r²SCAN gives Na₇O₂BrCl₂ (I4/mmm, no. 139) an electron density of states mass of 0.38 m_e, an effective density of conduction states at 300 K of 6e+18 per cm³, a distance to the next conduction band of 1.32 eV, a hole mass of 6.0 m_e, a hole density of states mass of 9.5 m_e and an effective density of valence states at 300 K of 7.3e+20 per cm³.
r²SCAN gives CaInTaO₅ (C2/c, no. 15) an electron density of states mass of 0.53 m_e, an effective density of conduction states at 300 K of 9.7e+18 per cm³, a distance to the next conduction band of 1.05 eV, a hole mass of 4.3 m_e, a hole density of states mass of 8.8 m_e and an effective density of valence states at 300 K of 6.5e+20 per cm³.
r²SCAN predicts that AM-1 (Na₂TiSi₄O₁₁·2H₂O) has an electron density of states mass of 31 m_e, an effective density of conduction states at 300 K of 4.4e+21 per cm³, a distance to the next conduction band of 0.00 eV, a hole mass of 9.8 m_e, a hole density of states mass of 15 m_e and an effective density of valence states at 300 K of 1.4e+21 per cm³.
r²SCAN predicts that Tl₂ZnPu₃O₁₂ (C2/m, no. 12) has an electron density of states mass of 6.8 m_e, an effective density of conduction states at 300 K of 4.4e+20 per cm³, a distance to the next conduction band of its spin of 0.04 eV, a hole mass of 6.8 m_e, a hole density of states mass of 7.2 m_e and an effective density of valence states at 300 K of 4.9e+20 per cm³.